First-principles data

PBEsol run on Ag3AsO4 [R3c] finished: lattice constant a = 8.720 Å, lattice constant c = 10.36 Å
AM05 run on (010) Au3InSbBi surface [P2_1/m, no. 11], t_film = 8.2 Å finished: density of states within about 0.2 eV of the Fermi level = 0.335 states/eV per atom
PBEsol run on Sc8Te9Se3 [Pm] finished: formation energy = -1.28 eV per atom
vdW-DF3-opt2 run on Cu3Si2 [R-3m], neutral Cu vacancy (next to 6 Cu and 6 Si), 35-atom cell, Si-rich (remark: doubtful: it includes the strain energy of another functional's geometry) finished: formation energy = 0.50 eV
HSE06 run on MoNi2Si3 [Pmc2_1, no. 26], neutral Ni vacancy (next to 3 Mo, 2 Ni and 5 Si), 24-atom cell, μi = μi(pure element) (remark: doubtful: it includes the strain energy of another functional's geometry) finished: formation energy = 2.28 eV
GAM run on Ti5NbCN5 [P3m1, no. 156], neutral Ti vacancy (site 5 of 5), 48-atom supercell finished: density of states within about 0.4 eV of the Fermi level = 0.369 states/eV per atom
r²SCAN+D3(BJ) run on GaSBr [Pmn2_1, no. 31] (remark: doubtful) finished: hole mass (harmonic mean over directions) = 1.218 m_e
r²SCAN+SOC run on (101) La2Sb surface [P4/nmm, no. 129], t_film = 8.2 Å (remark: doubtful: it includes the strain energy of another functional's geometry) finished: surface energy = 0.96 J/m²
HSE06 run on Cu3P2O8 [R3] (remark: not the ground state; doubtful) finished: calculated widest gap near the Fermi level = 3.373 eV
PBEsol run on V3Ru2Fe2, thin film exposing the (0001) face, ≈12-Å-thick layer, indices in the ordered crystal's lattice basis (remark: doubtful) finished: density of states within about 0.2 eV of the Fermi level = 1.064 states/eV per atom, spin polarisation near the Fermi level = -18.11 %, largest spin moment on one atom = 1.954 μB
r²SCAN+rVV10 run on CrSeI [Pmmn, no. 59], atomically thin sheet, 2L finished: mean distance to the nearest neighbour = 2.593 Å, height between the outermost atoms = 14.78 Å, mean spacing of the layers = 8.743 Å
PET-OMat-S (machine-learned potential) run on MnFePtAl3 [I4/mmm, no. 139] finished: volume = 12.9 Å³ per atom
LDA run on Tl3CoCl5 [I4/mcm, no. 140], Rb atom occupying a Tl lattice site (8-fold site), 1 of 12 replaced finished: net spin moment of the cell = 12 μB, largest spin moment on one atom = 2.380 μB
r²SCAN run on LaYZnAl [F-43m], neutral Al-on-Y antisite, 32-atom cell finished: density of states within about 0.4 eV of the Fermi level = 0.662 states/eV per atom
HSE06 run on Ta4Al2CN [P-3m1, no. 164], neutral N vacancy, 32-atom cell, μi = μi(pure element) (remark: doubtful: it includes the strain energy of another functional's geometry) finished: formation energy = 1.82 eV
optB86b-vdW run on SrRh2P2 [I4/mmm] finished: density of states within about 0.4 eV of the Fermi level = 0.667 states/eV per atom
HSE06 run on (100) TiPd7 surface [I4/mmm, no. 139], t_film = 7.7 Å finished: work function = 4.76 eV
HSE06 run on BeGaAlTe4 [I-4, no. 82], neutral Te vacancy, 35-atom supercell finished: calculated widest gap near the Fermi level = 1.654 eV, calculated gap between filled and empty levels = 1.654 eV
PET-OMAD-S (machine-learned potential) run on Zr4PtZn [C2/m, no. 12] finished: lowest optical phonon at the zone centre (negative if imaginary) = 27.29 cm⁻¹
PBEsol run on K3NaP2O6F2 [P-3m1, no. 164], neutral interstitial P, 42-atom supercell finished: net spin moment of the cell = 1 μB, largest spin moment on one atom = 0.098 μB
r²SCAN+SOC run on Sc5GeS5 [C2/m, no. 12] finished: calculated band gap = 0.00 eV
r²SCAN+rVV10 run on cesium octahydrotriborate [Cmcm, no. 63], neutral H vacancy (site 1 of 3), 72-atom supercell finished: net spin moment of the cell = 1 μB, largest spin moment on one atom = 0.061 μB
PET-OMat-S (machine-learned potential) run on W4Mo4Cr [Fmmm, no. 69] finished: lowest optical phonon at the zone centre (negative if imaginary) = 123.4 cm⁻¹
r²SCAN run on Ca2Pd6Sb [C2/m], (100) surface, 9.5 Å film finished: density of states within about 0.2 eV of the Fermi level = 0.444 states/eV per atom
r²SCAN+rVV10 run on Y2Ni3Cu [P63/mmc], (10-10) surface, 4.4 Å film finished: density of states within about 0.2 eV of the Fermi level = 0.873 states/eV per atom
HISS run on MoTe2 [P-6m2], sheet, 2 layers finished: ionization energy = 5.25 eV; vs measured: MoTe2 (P63/mmc): ionisation energy = 4.9 eV ((0001) face, photoemission)
r²SCAN run on InGa5AlAs7 [Cm, no. 8], S atom occupying an As lattice site (site 7 of 7), 1 of 21 replaced finished: lattice constant a = 13.45 Å, lattice constant b = 4.061 Å, lattice constant c = 12.17 Å, mean distance from the doped site to its 4 nearest neighbours = 2.491 Å, change in volume per atom = 0.426 %
HSE06 run on Sc4Pt2PdCu [R-3m], neutral Pd-on-Pt antisite, 32-atom cell, from the pure elements (remark: doubtful: it includes the strain energy of another functional's geometry) finished: formation energy = 0.84 eV
PBEsol run on Y2Sc4InN7 [Imm2, no. 44], neutral N vacancy (site 1 of 7), 28-atom supercell finished: calculated gap between filled and empty levels = 0.000 eV
r²SCAN run on ScHfZn2 [P4/mmm], neutral Zn-on-Hf antisite, 32-atom cell, from the pure elements finished: formation energy = 0.55 eV
r²SCAN+SOC run on (100) NbPt2 surface [Immm, no. 71], t_film = 7.0 Å finished: density of states within about 0.2 eV of the Fermi level = 0.794 states/eV per atom
PBEsol+U run on LaCrCl5F [I4mm, no. 107] finished: magnetic moment = 0.38 μB per atom